Computed values

Q: What does transition-state theory on HSE06-D3(BJ)//r2SCAN+rVV10 give for the reaction Ru(tmm)(CO)3 → Ru(tmm)(CO)2* + CO (Ru(tmm)(CO)3 = tricarbonyl(trimethylenemethane)ruthenium) on (101) surface of α-cristobalite SiO2 with 4.9 single Si-OH groups per nm² (A = 1.63 nm², P = 10 Pa) (remark: r2SCAN+rVV10 missed its lab check on sticking probabilities; a lower path may exist)?
A: The log10 of the net rate per site in s⁻¹, ignoring competing reactions (150 °C) is -13.6, the log10 of the net rate per site in s⁻¹, ignoring competing reactions (250 °C) is -11.0, the log10 of the net rate per site in s⁻¹, ignoring competing reactions (350 °C) is -9.2 and the log10 of the net rate per site in s⁻¹, ignoring competing reactions (450 °C) is -7.9.

Task: estimate the r2SCAN+rVV10 result for the reaction HfCl4 → HfCl3* + Cl* at a full inhibitor layer of imidazole (bound by imidazole + OH* → C3H3N2* + H2O; 3.3 per nm²) on non-crystalline HfO2 with 6.7 surface OH groups per square nanometer (1.19 nm² supercell) (remark: not checked against measurements; one patch of a glass that a learned potential made).
Answer: reaction energy (from the separated reactants to the adsorbed products) -1.87 eV

Task: estimate the transition-state theory on rev-vdW-DF2//r2SCAN+rVV10 result for the reaction HfCl4 → HfCl3* + Cl* at a full inhibitor layer of aniline (bound by aniline → C6H6N* + ½ H2; 4.0 per nm²) on Ru(0001)-(2×2)-O (0.25 ML, hcp sites) (A = 1.76 nm², P = 10 Pa) (remark: not checked against measurements; an inhibitor lifts off the surface, over an unknown barrier; from a constrained structure, not a true saddle; includes a rearrangement of the surface; other bonds change too; the inhibitors move aside, over an unknown barrier; the product can fall back, so it assumes a further step that takes 1 s; the top may be a constrained point on the way into the layer; with estimated vibrations).
Answer: log10 of the net rate per site in s⁻¹, ignoring competing reactions (150 °C) -8.8, log10 of the net rate per site in s⁻¹, ignoring competing reactions (250 °C) -8.5 and log10 of the net rate per site in s⁻¹, ignoring competing reactions (350 °C) -9.2

Task: estimate the transition-state theory on optB88-vdW//r2SCAN+rVV10 result for the reaction [C5H7O2]* + RuCpEt(CO)2 → [C5H7O2]Ru(C5H5)Et(CO)* + CO (RuCpEt(CO)2 = dicarbonyl(cyclopentadienyl)(ethyl)ruthenium) at a full inhibitor layer of acetylacetone (enol) (bound by Hacac → C5H7O2* + ½ H2; 3.4 per nm²), less one molecule per cell, on TiN(100) (clean surface) (A = 1.78 nm², P = 10 Pa) (remark: not checked against measurements; from a constrained structure, not a true saddle; its electronic state is in doubt; other bonds change too; with estimated vibrations).
Answer: log10 of the rate constant of the reaction from the adsorbed state in s⁻¹ (250 °C) -17.6

Q: What does optB88-vdW//r2SCAN+rVV10 give for the reaction Ru(C5H5)(CO)2* + H2 → RuH(CO)2* + CpH on amorphous Ta2O5 with 4.7 OH per nm², carrying the product of O-H* + RuCpEt(CO)2 → O-Ru(C5H5)(CO)2* + C2H6 (1.27 nm² cell) (remark: not checked against measurements; one patch of a glass that a learned potential made; other bonds change too; the gaseous product is hardly bound there; the slab has a lower form)?
A: The reaction energy (from the separated reactants to the adsorbed products) is 1.19 eV.

Q: What does r2SCAN+rVV10 give for the reaction Ru(dmbd)(CO)3 → RuC9H10O3* (in which its C bonds to the surface's N; Ru(dmbd)(CO)3 = tricarbonyl(2,3-dimethylbutadiene)ruthenium) on bare cubic TaN(100), distorted (1.54 nm² cell) (remark: a structure isn't fully relaxed; the ideal slab's distortion is peculiar to this cell)?
A: The length of the new C-N bond in the product is 1.42 Å.

Task: estimate the rev-vdW-DF2//r2SCAN+rVV10 result for MoCl5 adsorbed on a full inhibitor layer of octylphosphonic acid (bound by OctPO3H2 → PC8H18O3* + ½ H2; 5.4 per nm²), less one molecule per cell, on bare W(110) (1.48 nm² cell) (remark: not checked against measurements; includes a rearrangement of the surface; the adsorbed precursor is ionized, so this holds only at about one per cell; the reference layer relaxed to a lower form).
Answer: molecular adsorption energy (negative if bound) -1.35 eV

Task: estimate the r2SCAN+rVV10 result for the reaction CCTBA → Co2(CO)5(C6H10)* + CO (CCTBA = dicobalt hexacarbonyl tert-butylacetylene) on a-Si3N4 surface bearing 4.3 NH2 groups and 4.3 NH groups per nm² (1.16 nm² supercell) (remark: one patch of a glass that a learned potential made; the reference surface relaxed to a lower form; the slab has a lower form).
Answer: Bader charge of the reacting N atom at the transition state -1.60 e, Bader charge of the reacting Co atom at the transition state 0.69 e and Bader charge of the reacting C atom at the transition state 1.16 e

Q: What does optB88-vdW//r2SCAN+rVV10 give for the reaction Mo(C6H6)* + H2 → MoH(C6H6·H)* on amorphous TiO2 (OH density 4.1 nm⁻²) bearing the surface product of Mo(C6H6)2 → Mo(C6H6)* + C6H6 (1.46 nm² supercell) (remark: not checked against measurements; a lower path may exist; one patch of a glass that a learned potential made; the precursor's own reaction is doubtful; the reference surface relaxed to a lower form)?
A: The transition-state energy (relative to the separated reactants) is 0.32 eV.

Q: What does transition-state theory on optB88-vdW//r2SCAN+rVV10 give for the reaction Ru(acac)2(CO)2 → Ru(acac)(CO)2* + acac* (Ru(acac)2(CO)2 = bis(acetylacetonato)dicarbonylruthenium) on bare Cu(111) surface (A = 1.48 nm², P = 10 Pa) (remark: r2SCAN+rVV10 missed its lab check on sticking probabilities; a higher saddle may lie on the way; the adsorbed molecule has a nearly broken bond; the product can fall back, so it assumes a further step that takes 1 s)?
A: The log10 of the net rate per site in s⁻¹, ignoring competing reactions (150 °C) is 2.5, the log10 of the net rate per site in s⁻¹, ignoring competing reactions (250 °C) is 0.7, the log10 of the net rate per site in s⁻¹, ignoring competing reactions (350 °C) is -1.7 and the log10 of the net rate per site in s⁻¹, ignoring competing reactions (450 °C) is -3.4.

Q: What does transition-state theory on rev-vdW-DF2//r2SCAN+rVV10 give for the reaction Si-H* + SnCl4 → Si-SnCl3* + HCl on Si(100)-(2×1), with one H on each dimer atom (1.18 nm² cell, gas at 10 Pa) (remark: this method missed its lab check on sticking probabilities; an approximate top, which may be no true saddle)?
A: The log10 of the rate constant of the reaction from the adsorbed state in s⁻¹ (250 °C) is 2.9.

Task: estimate the optB88-vdW//r2SCAN+rVV10 result for the reaction Ge-H* + MoOCl4 → Ge-(MoOCl4·H)* on 2×1-reconstructed Ge(100) with both atoms of each dimer terminated by one H apiece (1.28 nm² supercell) (remark: not checked against measurements).
Answer: reaction energy (from the separated reactants to the adsorbed products) -0.28 eV